First-principles data

V2O2IBr (space group #25) | HSE06 | computed minimum direct energy gap: 1.75 eV | computed E_g (with SOC): 1.59 eV
Ca3PdAs2 (space group Pnma) | r2SCAN | average electron effective mass: 0.81 m₀